{"formula": "Sn3MgO4", "sg": "Amm2", "xc": "r2SCAN+rVV10", "hole conductivity effective mass (directional harmonic mean) [m0]": 0.770}
{"formula": "cubic Ni₃SnN", "sg": "Pm3̄m", "case": "+1.5% biaxial strain in the (111) plane", "xc": "MACE-MPA-0 (machine-learned potential)", "E_strain [meV/atom]": 2.536, "avg. in-plane stress (+ = tension) [GPa]": 2.308}
{"formula": "Al4Ga4P3As4Sb", "sg": "Pm", "xc": "PBEsol+D3", "hole conductivity effective mass (directional harmonic mean) [m0]": 0.222}
{"formula": "hexagonal MnCuGa", "sg": "P6₃/mmc", "case": "+2.4% biaxial strain in the (11-20) plane", "xc": "r2SCAN", "strain along the (112̄0) plane normal [%]": -1.429}
{"formula": "Mo3S5Se", "sg": "Cm", "xc": "LDA", "remark": "doubtful: it includes the strain energy of another functional's geometry", "E_f [eV atom⁻¹]": -0.8}
{"formula": "tetragonal ordered InAs₀.₈Sb₀.₂", "sg": "I4̄m2", "case": "+0.8% uniaxial strain along [001]", "xc": "PET-OMAD-S+D3(BJ) (machine-learned potential)", "cell volume per atom [A^3/atom]": 29}
{"formula": "HfPt2Se5Te", "sg": "P3m1", "case": "-2.4% biaxial strain in the (0001) plane", "xc": "r2SCAN+D3(BJ)", "E_strain [meV/atom]": 13.08, "avg. in-plane stress (+ = tension) [GPa]": -3.752}
{"formula": "tetragonal LiBiOSe", "sg": "P4/nmm", "xc": "r2SCAN+D3(BJ)", "cell volume per atom [A^3/atom]": 17}
{"formula": "CuHg2InTe4", "sg": "Cm", "xc": "HISS", "calculated E_g^dir [eV]": 0.772}
{"formula": "RuRh2Al3", "sg": "P4/mmm", "xc": "PBEsol", "room-temperature resistivity [uOhm cm]": 5}
{"formula": "PbCd3S4", "sg": "Cm", "case": "+2% biaxial strain in the (100) plane", "xc": "r2SCANh", "calculated energy gap [eV]": 1.8}
{"formula": "Sr3AlO", "sg": "Pm-3m", "case": "on the lattice of Sr3InO", "xc": "optB88-vdW", "N(E) within ~0.2 eV of E_F [states/eV per atom]": 1.011}